gas-phase dissociation Te(SiMe3)Cl⁺ → TeCl + SiMe3⁺; ωB97M-V//ωB97X-D3(BJ) (remark: not checked against measurements); 0 K dissociation energy: 1.06 eV
the gas-phase dissociation Ni(CO)3(PMe3)⁻ → Ni(CO)2(PMe3)⁻ + CO; ωB97M-V//ωB97X-D3(BJ) (remark: not checked against measurements; the double hybrid and the other functionals disagree; the ion is at best metastable; a dipole-bound anion wouldn't show in this basis); 0 K dissociation energy: 0.29 eV
gas-phase dissociation GaMe2(OAc)⁺ → GaMe(OAc)⁺ + CH3; ωB97M-V//ωB97X-D3(BJ) (remark: not checked against measurements); 0 K dissociation energy: 0.68 eV
gas-phase dissociation PH2(vinyl)⁺ → PH(vinyl) + H⁺; ωB97M-V//ωB97X-D3(BJ) (remark: not checked against measurements); 0 K dissociation energy: 7.99 eV
gas-phase dissociation BH2Me⁺ → BHMe⁺ + H; ωB97M-V//ωB97X-D3(BJ) (remark: not checked against measurements); 0 K dissociation energy: 0.49 eV
gas-phase dissociation c-C5F10⁻ → C5F9 (SMILES F[C]1C(F)(F)C(F)(F)C(F)(F)C1(F)F) + F⁻, parent molecule: decafluorocyclopentane; ωB97M-V//ωB97X-D3(BJ) (remark: not checked against measurements); 0 K dissociation energy: 2.15 eV
the gas-phase dissociation IMe⁺ → C4H5N2⁺ (SMILES C[N+]1=[C-][N]C=C1) + CH3, parent molecule: 1,3-dimethylimidazol-2-ylidene; ωB97M-V//ωB97X-D3(BJ) (remark: not checked against measurements); 0 K dissociation energy: 3.99 eV
Hf(SiH3)4⁻(g) → Hf(SiH3)3(g) + SiH3⁻(g); ωB97M-V//ωB97X-D3(BJ) (remark: not checked against measurements); 0 K dissociation energy: 3.46 eV
gas-phase reaction CS2⁻ → CS⁻ + S; ωB97M-V//ωB97X-D3(BJ) (remark: not checked against measurements); 0 K dissociation energy: 4.95 eV
gas-phase dissociation Mg(OH)(OMe)⁺ → Mg(OMe)⁺ + OH; ωB97M-V//ωB97X-D3(BJ) (remark: not checked against measurements); 0 K dissociation energy: 2.74 eV
gas-phase dissociation SiF3(NEt2)⁺ → SiF2(NEt2)⁺ + F; ωB97M-V//ωB97X-D3(BJ) (remark: not checked against measurements); 0 K dissociation energy: 5.17 eV
the gas-phase dissociation BeBr2⁺ → BeBr + Br⁺; ωB97M-V//ωB97X-D3(BJ) (remark: not checked against measurements); 0 K dissociation energy: 5.52 eV
the gas-phase dissociation HfCl(NMe2)2⁺ → Hf(NMe2)2 + Cl⁺; ωB97M-V//ωB97X-D3(BJ) (remark: not checked against measurements); 0 K dissociation energy: 12.16 eV
the gas-phase dissociation GaF3(C2H4)⁻ (rearranged) → GaF2(C2H4) + F⁻; ωB97M-V//ωB97X-D3(BJ) (remark: not checked against measurements); 0 K dissociation energy: 3.75 eV
gas-phase dissociation Ta(NtBu)F2⁻ → Ta(NtBu)F + F⁻; ωB97M-V//ωB97X-D3(BJ) (remark: not checked against measurements; spin-contaminated); 0 K dissociation energy: 4.70 eV
Cr⁻ + PF3 dissociation channel of gaseous Cr(PF3)⁻; ωB97M-V//ωB97X-D3(BJ) (remark: not checked against measurements); 0 K dissociation energy: 0.23 eV
gas-phase dissociation InMe2(OSiH3)⁻ → InMe(OSiH3) + CH3⁻; ωB97M-V//ωB97X-D3(BJ) (remark: not checked against measurements); 0 K dissociation energy: 3.39 eV
the gas-phase dissociation CH3CF2⁺ → CF2⁺ + CH3, parent molecule: 1,1-difluoroethyl radical; ωB97M-V//ωB97X-D3(BJ) (remark: not checked against measurements); 0 K dissociation energy: 6.27 eV
gas-phase dissociation Sn(tBu)(NMe2)⁻ → Sn(NMe2) + tBu⁻; ωB97M-V//ωB97X-D3(BJ) (remark: not checked against measurements); 0 K dissociation energy: 2.69 eV
reaction GaH2(PH3)⁺(g) → GaH2(g) + PH3⁺(g); ωB97M-V//ωB97X-D3(BJ) (remark: not checked against measurements); 0 K dissociation energy: 4.35 eV
the gas-phase dissociation Ru(O)H2⁺ (rearranged) → Ru(O)H + H⁺; ωB97M-V//ωB97X-D3(BJ) (remark: not checked against measurements); 0 K dissociation energy: 8.35 eV
TiCl3(OAc)⁻(g) → TiCl3(g) + OAc⁻(g); ωB97M-V//ωB97X-D3(BJ) (remark: not checked against measurements); 0 K dissociation energy: 3.57 eV
gas-phase dissociation InMe(NCO)⁺ → InMe⁺ + NCO; ωB97M-V//ωB97X-D3(BJ) (remark: not checked against measurements); 0 K dissociation energy: 3.05 eV
gas-phase dissociation Se(SiMe3)F⁻ (rearranged) → Se(SiMe3)⁻ + F; ωB97M-V//ωB97X-D3(BJ) (remark: not checked against measurements); 0 K dissociation energy: 2.96 eV